{"compound": "TiW7", "space_group": "Im-3m", "system": "interstitial C", "method": "DFT (r2SCAN)", "binding energy of one added C atom [eV]": -0.88, "volume that one added C atom takes up [Å³]": 7.9, "change of the cell's net moment with one C atom added [μB]": 0.00}
{"compound": "Mg3SeS2", "space_group": "P-3m1", "method": "hybrid DFT (HSE06)", "calculated band gap [eV]": 3.0}
{"compound": "YIr3Ga2", "space_group": "P6/mmm", "method": "DFT (r2SCAN)", "energy of formation [eV/atom]": -0.7}
{"compound": "Rb2Pt(CN)4", "space_group": "Imma", "system": "(011) surface", "method": "r2SCAN+rVV10", "surface energy [J/m2]": 0.4}